First-principles data

[HSE06 hybrid DFT] monoclinic Pd2In (space group C2/m), neutral interstitial B atom, 36-atom cell: average DOS within approximately ±0.4 eV of the Fermi level = 0.265 states/eV per atom
[r²SCAN+SOC] RhPt2B (space group Pmmn), neutral Pt vacancy, 32-atom cell: average DOS within approximately ±0.4 eV of the Fermi level = 0.643 states/eV per atom
[r²SCAN+D3(BJ)] cubic Sr2TiOsO6 (space group Fm-3m), neutral Sr vacancy defect, 40-atom cell: average DOS within approximately ±0.4 eV of the Fermi level = 0.481 states/eV per atom
[r2SCAN meta-GGA] monoclinic AgCu7 (space group P2/m): average DOS within approximately ±0.4 eV of the Fermi level = 0.278 states/eV per atom